## Fr2NbBr6 [Fm-3m]
r²SCAN+SOC results
density of states N(E) averaged over approximately EF ± 0.2 eV: 1.216 states/eV per atom

## trigonal Ca₂SnTe₃ [#164]
PET-OMat-S (machine-learned potential) results
VRH shear modulus G: 23.03 GPa
VRH-averaged elastic modulus E: 57.32 GPa
elastic tensor component C11: 64.63 GPa
elastic tensor component C12: 18.74 GPa
elastic tensor component C13: 26.93 GPa
elastic tensor component C33: 62.09 GPa

## monoclinic Sr₂MgPt₂Sn₃(010) surface [#8], 4.4 Å film
DFT (r2SCAN) results
electron work function: 3.41 eV

## rhombohedral InAlAsSb [#160]
MVS results
calculated bandgap: 0.95 eV

## rhombohedral Pd₃AuSn₂Sb₆ [#148], neutral antisite palladium on the tin sublattice, 24-atom cell
vdW-DF-cx results
density of states N(E) averaged over approximately EF ± 0.4 eV: 0.399 states/eV per atom

## rhombohedral Ti₂Mo₅ [#166], substitutional vanadium on the molybdenum site (site 2 of 3), 1 in 20
r²SCAN+rVV10+SOC results
density of states N(E) averaged over approximately EF ± 0.4 eV: 0.816 states/eV per atom

## monoclinic Y₃Ta₆ON₁₁ [#8], far pair
HISS results
density of states N(E) averaged over approximately EF ± 0.4 eV: 0.160 states/eV per atom

## rhombohedral Sn₂Si₅C₆Ge [#160], substitutional nitrogen on the carbon site (site 4 of 6), 1 in 18
r²SCAN+SOC results
remark: doubtful: it includes the strain energy of another functional's geometry
substitutional energy: 0.44 eV